Simulation summary

SevenNet-0 (machine-learned potential) predicts that Co2CuAg3Al4 in Amm2 has a highest zone-centre vibration of the computed cell of 286.0 cm⁻¹.
r2SCAN predicts that a neutral oxygen-site vacancy (V_O) (next to 3 Co and 1 Ni) in orthorhombic NiCo2O4 in Imma, No. 74 (28-site supercell) has a mean outward shift of the defect site's first shell of neighbours of 0.016 Å and a largest shift of a host atom of 0.170 Å.
r2SCAN predicts that the (001) surface of NiSeS in P213 (14.2 Å film) has a surface energy of 0.30 J/m².
r2SCAN+D3(BJ)-ATM gives a neutral calcium-on-lanthanum antisite defect (Ca_La) in rhombohedral BaCa2LaAg4 in R-3m, No. 166 (32-site supercell) a density of states within about 0.4 eV of the Fermi level of 0.671 states/eV per atom.
HSE06 predicts that Ga substituting for Al in AgAlSSe in I212121 (1 in 8) has a calculated widest gap near the Fermi level of 2.591 eV and a calculated gap between filled and empty levels of 2.591 eV.
PBEsol predicts that a bismuth-for-germanium substitution (Bi_Ge) in monoclinic Li2ZnGeS4 in Pc, No. 7 (site fraction 1/4) has a substitution energy of 1.79 eV.
HSE06+D3 gives trigonal TeP2O6F2 in P-3, No. 147 a lattice constant a of 5.213 Å, a density of 3.350 g/cm³, a mean distance to the nearest neighbour of 1.574 Å and a mean distance from F to its nearest neighbour of 1.540 Å.
HSE06 predicts that V substituting for Cr in Sc2CrH6 in Fm-3m (1 in 4) (remark: doubtful: it includes the strain energy of another functional's geometry) has a substitution energy of 0.02 eV.